compound  case  theory  remark  log10 of the fraction of impinging molecules that react at 250 °C
clean TiN(100)  reaction RuCpEt(CO)2 → Ru(C5H5)Et(CO)* + CO* (RuCpEt(CO)2 = dicarbonyl(cyclopentadienyl)(ethyl)ruthenium) at a full inhibitor layer of acetylacetone (enol) (bound by Hacac → C5H7O2* + ½ H2; 3.4 per nm²), 1.78 nm² cell, gas at 10 Pa  transition-state theory on r2SCAN+rVV10  not checked against measurements; from a constrained structure, not a true saddle; with estimated vibrations  -39.8